Calculated properties

At the RPBE level, the H interstitial in CuAl2 (copper dialuminide) in I4/mcm, no. 140 (remark: not checked against measurements) shows a formation energy relative to that of H's most stable site (extreme Cu-rich limit, where a native defect costs no energy) of 0.00 eV, a formation energy relative to that of H's most stable site (extreme Al-rich limit, where a native defect costs no energy) of 0.00 eV and a formation energy relative to that of H's most stable site (chemical potentials midway between their two extremes) of 0.00 eV.
At the transition-state theory on r2SCAN+rVV10 level, dimethylbis(methylcyclopentadienyl)hafnium adsorbed on a full inhibitor layer of bis(dimethylamino)dimethylsilane (bound by SiMe2(NMe2)2 + H* → SiC4H12N* + C2H7N; 1.7 per nm²) on non-crystalline HfO2 with 6.7 surface OH groups per square nanometer (1.19 nm² of surface per supercell) (remark: not checked against measurements; crowded by its periodic images; one patch of a glass that a learned potential made; with estimated vibrations) shows a Arrhenius activation energy of molecular desorption (250 °C) of 0.56 eV, a log10 of the prefactor of molecular desorption in s⁻¹ (250 °C) of 18.4, a log10 of the rate constant of molecular desorption in s⁻¹ (150 °C) of 11.7 and a log10 of the rate constant of molecular desorption in s⁻¹ (250 °C) of 13.0.
According to RPBE//rev-vdW-DF2, the reaction SiFI3* → SiI3* + F* on Si-terminated tetragonal MoSi2(112) (remark: an adsorbate has partly split; the path may rise further; a lower path, on which other bonds change too, may exist; the barrier may be far too high, as the path may not begin at the reactant's lowest pose; only an estimate, as no saddle converged) has an activation barrier from the adsorbed reactant of 1.79 eV.
According to transition-state theory with Eckart tunneling on r2SCAN-D4//ωB97X-D3(BJ), the metathesis reaction SiF4 + Al(CH3)2Cl → SiClF3 + Al(CH3)2F in the gas phase (remark: not checked against measurements) has a log10 of the rate constant in cm³ molecule⁻¹ s⁻¹ (100 °C, high-pressure limit) of -17.4, a log10 of the rate constant in cm³ molecule⁻¹ s⁻¹ (200 °C, high-pressure limit) of -16.8, a log10 of the rate constant in cm³ molecule⁻¹ s⁻¹ (300 °C, high-pressure limit) of -16.4 and a log10 of the rate constant in cm³ molecule⁻¹ s⁻¹ (400 °C, high-pressure limit) of -16.1.